DFT results

Compound, System, Method, Remark, Result
acetylacetone (enol) adsorbed on amorphous SiO2 with 4.1 OH per nm², "coverage 0.69 per nm², intact", r²SCAN+rVV10, "one small patch, and a learned potential made the glass; the surface is metastable, as it has a lower form", "deformation energy of the substrate 0.17 eV; adsorbate preparation energy 0.03 eV; adsorbate-slab interaction energy, excluding deformation energies -1.34 eV; nonlocal vdW term of the adsorption energy -0.43 eV"
"OH adsorbed on Si(111), with one CH3 on each top Si atom", "coverage 0.87 per nm², intact", r²SCAN+rVV10, a bond of the surface opens, "deformation energy of the substrate 2.16 eV; adsorbate preparation energy 0.01 eV; adsorbate-slab interaction energy, excluding deformation energies -3.64 eV; nonlocal vdW term of the adsorption energy -0.13 eV; change in zero-point energy upon adsorption 0.13 eV; maximum harmonic frequency of the adsorbate 3727 cm^-1"